Computed values

* slab model of the monoclinic HfO2 (-111) surface (P21/c, free-standing, 6 cation layers), bare, doped with 1 Al for Hf and 1 interstitial H per 44 Å² cell, dopants in the second cation layer: one-shot HSE06 on r2SCAN+rVV10 orbitals and geometries (remark: not checked against measurements) solution energy (taking up corundum and H2O and giving off monoclinic HfO2) 0.972 eV per Al